{"formula": "TaMgLaSrO6", "sg": "Pc", "case": "lithium atom occupying a strontium lattice site (LiSr)", "xc": "r2SCAN with HSE06 band edges", "charge-state transition level (0/-1) referenced to the VBM [eV]": 1.10, "charge-state transition level (0/-1) under the CBM [eV]": 4.70}